Computed values

| compound | case | theory | remark | ⁹¹Zr quadrupole coupling constant C_Q [MHz] | ∫(ρ↑ − ρ↓) dV over the atom's Voronoi cell [electrons] |
|---|---|---|---|---|---|
| m-zirconium oxide | C incorporated on the O sublattice adjacent to Si incorporated on the Zr sublattice, charge +1, spin 1/2, on the O site with 4 Zr at a mean 2.21 Å, about C1 symmetry, nucleus: Zr with 7 O at 2.02 to 2.41 Å, 3.39 Å from the atom with the most spin | PBEsol on HSE06 geometries | this charge is never the stable one | -38.0 | 0.009 |